{"formula": "InTeS", "sg": "#63", "xc": "PBEsol", "near-Fermi-level density of states (DOS, window half-width ≈ 0.2 eV) [states/eV per atom]": 0.158}
{"formula": "Sr4CaB3N6", "sg": "Im-3m", "xc": "AM05", "near-Fermi-level density of states (DOS, window half-width ≈ 0.4 eV) [states/eV per atom]": 0.402}
{"formula": "Zn₁₁MgY", "sg": "#1", "case": "close pair", "xc": "r2SCAN", "minimum Mg–Mg separation [Å]": 2.803}
{"formula": "Hf5S3Se5Te2", "sg": "P3m1", "case": "neutral Se-on-S antisite (site 3 of 3), 45-atom cell", "xc": "OFR2", "near-Fermi-level density of states (DOS, window half-width ≈ 0.4 eV) [states/eV per atom]": 0.215}
{"formula": "Pt₃CoCa₂Si₄", "sg": "#115", "case": "neutral vacant Si site (site 2 of 3), 30-atom cell", "xc": "HSE06", "remark": "doubtful: the cells may be in different spin or electronic states, so their differences needn't come from the stated change", "near-Fermi-level density of states (DOS, window half-width ≈ 0.4 eV) [states/eV per atom]": 0.370, "spin polarisation of the electronic states near the Fermi level [%]": 1.69, "total spin moment per cell [Bohr magnetons]": 5.078, "maximum local spin moment [Bohr magnetons]": 1.802}
{"formula": "SnGe3", "sg": "P3m1", "case": "neutral Sn-on-Ge antisite (site 5 of 6), 32-atom cell, Sn-rich", "xc": "LDA", "ΔE_f [eV]": 0.2}
{"formula": "Heusler GaMnCo₂", "experimental value": "ordered moment 3 μB (L21, for Mn)", "xc": "rVV10", "near-Fermi-level density of states (DOS, window half-width ≈ 0.4 eV) [states/eV per atom]": 0.686, "spin polarisation of the electronic states near the Fermi level [%]": 60.75, "maximum local spin moment [Bohr magnetons]": 2.598}
{"formula": "ordered Sn₀.₈Ge₀.₂Se₂", "sg": "#164", "case": "neutral vacant Se site (site 5 of 5), 45-atom cell, from the pure elements", "xc": "r2SCAN+D3(BJ)", "ΔE_f [eV]": 1.5}